r²SCAN+U run on Cs7Cu7O12(O2)2 (space group Cmcm) finished: formation energy from the elements = -1.0 eV/atom
strained cells' levels (r²SCAN, without spin-orbit coupling) run on ordered Cd0.125Zn0.875Se (space group No. 216) finished: electron deformation potential = 6.0 eV
DFT (r2SCAN) run on Hf5Ge3B (space group No. 193) finished: theoretical density = 12.00 g/cm^3, ΔE vs. competing phases = 10 meV per atom, E_coh = 6.32 eV/atom, Fermi-level density of states = 0.53 per eV per atom
DFT (r2SCAN) run on epsilon-Cu3Sn (space group Pmmn), (021) surface finished: work function φ = 4.5 eV
r²SCAN+rVV10 run on Pt7Hf6SnS28 (space group R-3) finished: total magnetic moment per atom = 0.0 μB/atom
hybrid DFT (HSE06) run on BeMgGeO4 (space group No. 62) finished: V/N = 9 Å³/atom
DFT (r2SCAN) run on Al3Tl4Si3O12F (space group No. 218) finished: K0 = 74 GPa
r²SCAN, for the best-conducting or the mean polarisation run on Sn2In4Hg2Mn (space group No. 10), wavelength: 633, thickness: 10 finished: lowest plasmon energy for the electric field along the most conductive direction or averaged over directions = 11.48 eV
DFT (r2SCAN) run on Bi4Au3Sm3 (space group No. 220) (remark: 4f moments left out) finished: total magnetic moment per atom = 0.0 μB/atom
r²SCAN+D4 run on zirconium tritelluride(021) surface (space group No. 63) finished: surface energy per unit area = 0.2 J/m^2
hybrid DFT (HSE06) run on NaCa3Gd4Ti3Ta4NbO28 (space group P1) finished: calculated smallest valence-to-conduction band separation at the same k-point = 4.38 eV
DFT (r2SCAN) run on Lu2Sc2SiBiTe2 (space group No. 12) finished: shear modulus μ = 42 GPa, Young's modulus = 104 GPa
Boltzmann equation in PET-MAD, on a structure that the potential relaxed and DFT didn't run on Tl2Ag2La4Cu2Te9 (space group C2/m), temperature: 300 finished: average phonon thermal conductivity at 300 K from Boltzmann transport with an ML potential = 0.31 W/mK, BTE-calculated κ_latt in the direction of easiest heat flow at 300 K (ML interatomic potential) = 0.41 W/mK, phonon thermal conductivity κph in the direction where it is lowest, from the Boltzmann equation with an ML potential at 300 K = 0.22 W/mK, max/min LTC anisotropy at 300 K (MLIP-BTE) = 1.85, direction-averaged LTC in the isotopically pure limit at 300 K (MLP-based phonon BTE) = 0.31 W/mK, mode-averaged relative phonon linewidth ⟨Γ/ω⟩ (MLFF + BTE, 300 K) = 7.27 %
DFT (r2SCAN) run on LaBa2PN4 (space group No. 11) finished: shear modulus μ = 30 GPa, Young's modulus = 77 GPa
DFT (r2SCAN) run on CaAlTiN3 (space group P21), (100) surface finished: surface energy per unit area = 1.6 J/m^2
DFT (r2SCAN) run on Na8CaPd (space group Cmcm) finished: theoretical density = 1.58 g/cm^3, ΔE vs. competing phases = 14 meV per atom, E_coh = 1.60 eV/atom, Fermi-level density of states = 0.41 per eV per atom